Calculated properties

The (110) surface plane of Mg4Ag5Zn [P4/mmm] (6.9 Å thin film) was studied in r2SCAN+SOC, where its work function equals 4.1 eV.

Within r²SCAN, Sn-site Pb in AgCu4Sn [F-43m] (1 out of 4) is found to have an energy of substitution of 0.5 eV.

Cd substituting for Zn (site 2 of 4) in Zn8S7Se [P-4m2] (12.5% Cd) was studied in HSE, where its calculated max. energy gap near EF equals 2.778 eV and its calculated energy separation between the highest filled and lowest empty states equals 2.778 eV.

Zn-site Au in Ti2TaZn6 [P6/mmm] (1 out of 18) was studied in BEEF-vdW, where its DOS near EF (about ±0.4 eV) equals 0.717 states/eV per atom.